crystal, space group, functional, remark, energy of mixing from Ba5Ta4O15 and Sr5Ta4O15 in the P-3m1 structure [meV/atom]
Ba₂Sr₃Ta₄O₁₅, "P3m1, No. 156", r2SCAN, doubtful: the cell and its end members may not have kept one structure, 3.690
BaSr₄Ta₄O₁₅, "P3m1, No. 156", SevenNet-l3i5 (machine-learned potential), doubtful: the cell and its end members may not have kept one structure, -2.607